Simulation summary

With harmonic transition-state theory on rev-vdW-DF2, we obtain for CF2C(O)O* dissociation to CFC(O)O* + F* at the (0001) surface of ruthenium (remark: this method missed its lab check on barriers) a log10(k_f/s⁻¹) at 200 °C of 8.5, a log10(k_f/s⁻¹) at 300 °C of 9.3, a log10(k_f/s⁻¹) at 400 °C of 9.8 and a common logarithm of the rate constant of the back reaction in s⁻¹ per site, at 300 °C and unit coverages of 6.0.